First-principles data

monoclinic Ba2BiCmO6 (P21/c) was studied in r2SCAN meta-GGA, where its Bi quadrupolar coupling magnitude equals 12.8 MHz and its Bi NQR frequency ν_NQR (highest line) equals 1.96 MHz.
Within r2SCAN meta-GGA, hexagonal Sr3AgAl3Ge2 (P-62m) is found to have a Ge quadrupolar coupling magnitude of 79.4 MHz and a Ge NQR frequency ν_NQR (highest line) of 13.2 MHz.